Calculations on orthorhombic cesium lutetium mercury telluride CsLuHgTe3 in Cmcm, No. 63 with HSEsol (remark: without LO-TO splitting) yield a highest phonon wavenumber at q = 0 (without LO–TO splitting) of 159 cm⁻¹.
With r²SCAN, we obtain for rhombohedral Cu4SnAs4P6 in R3m, No. 160 a bulk modulus K of 63 GPa.
Calculations on monoclinic SbSe2 in C2/m, No. 12 with r2SCAN+rVV10 yield a shear modulus of 14 GPa and a Young's modulus of elasticity of 35 GPa.
With r2SCAN+U, we obtain for orthorhombic radium copper oxide RaCu2O4 in Fmmm, No. 69 (temperature: 300) a largest principal value of the r2SCAN+U BTE lattice thermal conductivity tensor at 300 K of 30.60 W m⁻¹ K⁻¹, a r2SCAN+U BTE mean phonon thermal conductivity at 300 K neglecting phonon-isotope scattering of 13.45 W m⁻¹ K⁻¹, a four-phonon scattering fraction for heat-carrying modes at 300 K from the Boltzmann transport equation with r2SCAN+U of 10.6 %, a Λ50 (r2SCAN+U phonon BTE, 300 K) of 17.5 nm, an a-axis lattice thermal conductivity κ_lat at 300 K (r2SCAN+U, phonon BTE) of 30.60 W m⁻¹ K⁻¹ and a b-axis lattice thermal conductivity κl at T = 300 K from Boltzmann transport theory at the r²SCAN+U level of 3.74 W m⁻¹ K⁻¹.
With r²SCAN, we obtain for the (1 1 0) surface of tetragonal zirconium nitride Zr2N in P4_2/mnm, No. 136 an E_surf of 2.17 J/m^2.
With r²SCAN, we obtain for orthorhombic manganese titanium oxide MnTi2O6 in Pnnm, No. 58 a maximum local magnetic moment of 2.50 μB, a saturation magnetisation μ_0M_s of 0.00 T and a lowest energy among non-FM spin configurations, referenced to FM of -5 meV per magnetic atom.
Calculations on rhombohedral B7O3N5 in R3m, No. 160 with DD-RSH-CAM yield a computed excess of the smallest direct bandgap over the fundamental bandgap at the DD-RSH-CAM level of 0.00 eV.
Calculations on monoclinic Ca2InO(OH)3 in P2_1/m, No. 11 with r²SCAN yield a net magnetic moment μ of 0.00 Bohr magnetons per atom.
Calculations on PtSnO4 in I41md with r²SCAN yield a largest principal value of the r2SCAN BTE lattice thermal conductivity tensor at 300 K of 25.08 W m⁻¹ K⁻¹.
With r²SCAN, we obtain for hexagonal potassium molybdenum selenide KMo3Se3 in P6_3/m, No. 176 a shear modulus of 20 GPa and a Young's modulus of elasticity of 51 GPa.
Calculations on CsKIn2Sb8 in Pmn21 with r2SCAN+rVV10 yield a largest principal value of the r2SCAN BTE lattice thermal conductivity tensor at 300 K of 2.37 W m⁻¹ K⁻¹.
With an independent-particle absorption spectrum (r2SCAN, shifted to G0W0's gap), we obtain for Mg2BeP2 in P3m1 a computed absorption onset relative to the band gap of 1.35 eV, an optical birefringence at 589 nm of 0.326 and a RI at 589 nm of 3.02.